Calculated properties

Within PBEsol, Bi2InSbSe6 [Pm] is found to have a transverse elastic wave velocity in the polycrystal of 1.423 km s⁻¹ and a θD^el of 155.0 K.
Within PET-MAD-S 1.6 (machine-learned potential), La4Te2Se2H3F [Cm] is found to have a transverse elastic wave velocity in the polycrystal of 2.467 km s⁻¹ and a θD^el of 291.2 K.
Within HSE06, PtZn2Cu [Cmmm] is found to have a transverse elastic wave velocity in the polycrystal of 2.059 km s⁻¹ and a θD^el of 287.3 K.
ordered Cd0.4Mg0.6S0.6Se0.4 [Imm2] was studied in PBEsol, where its transverse elastic wave velocity in the polycrystal equals 2.108 km s⁻¹ and its θD^el equals 242.7 K.